Simulation summary

Formula & Space group & Theory & Electronic density of states at the Fermi level N(EF) [per eV per atom] \\
\hline
Sr2AgAs & Amm2 & r2SCAN+rVV10 & 0.080 \\
orthorhombic Pt3Fe2V3 & Immm, No. 71 & r2SCAN meta-GGA & 0.66 \\
tetragonal Zn4Pt15Mg & P4/mmm, No. 123 & r2SCAN meta-GGA & 0.91 \\
tetragonal Rh2Ru & I4/mmm, No. 139 & r2SCAN meta-GGA & 0.93 \\